DFT results

hybrid DFT (HSE06) run on zinc blende carborundum, Ni on the Si site, 3C polytype, charge -1, spin 3/2, about Td symmetry, nucleus: C with 3 Si at 1.85 Å and 1 Ni at 1.98 Å, 1.98 Å from the atom with the most spin, mean of 4 alike finished: principal ¹³C hyperfine value (smallest in size) = 10.9 MHz, principal ¹³C hyperfine value (middle in size) = 10.9 MHz, principal ¹³C hyperfine value (largest in size) = 28.4 MHz, core-polarization part of the isotropic ¹³C hyperfine coupling = -7.16 MHz
hybrid DFT (HSE06) run on diamond (carbon), Rh at a substitutional site, charge 0, spin 1/2, about C3v symmetry, nucleus: C with 4 C at 1.48 to 1.55 Å, 4.34 Å from the atom with the most spin, mean of 3 alike finished: principal ¹³C hyperfine value (smallest in size) = 9.35 MHz, principal ¹³C hyperfine value (middle in size) = 9.67 MHz, principal ¹³C hyperfine value (largest in size) = 14.2 MHz, core-polarization part of the isotropic ¹³C hyperfine coupling = -0.89 MHz